Computed values

Q: What does HISS give for TiW2NbC2 (Pm, no. 6) (same cell size and shape as TiTa2NbC2)?
A: The calculated E_g is 0.00 eV.

Q: What does DD-RSH-CAM give for Ag2ZnO2 (Ibam, no. 72)?
A: The calculated E_g is 2.41 eV.

Task: estimate the HISS result for Rb2NaRhI4Br2 (C2/m, no. 12) (at a pressure of 1 GPa).
Answer: calculated E_g 2.39 eV

Q: What does HLE17 give for Cs2KCo3Se6 (C2/m)?
A: The calculated E_g is 0.83 eV.